DFT results

At the r²SCAN+rVV10 level, the reaction Si-C + H2S → Si-SH + H-C of one molecule with one Si-C bond in amorphous SiOC (9 at.% C, no H, modeled as Si₄₂C₁₀O₆₄) (at one 1.93 Å bond picked as typical, with the attacked Si bonded to 2 O and 2 C, and the leaving C to 4 Si at angles of 108°, 111° and 127° to the bond, with the molecule beside it, before it reacts) (remark: the glass is a bond-switching model) shows a distance of the departing carbon atom from the attacked silicon atom of 1.93 angstrom, a Si(attacked)–S(molecule) distance of 6.14 angstrom, a distance of the transferred hydrogen atom from the molecule's sulfur atom of 1.34 angstrom and a C(leaving)–H(transferred) distance of 6.97 angstrom.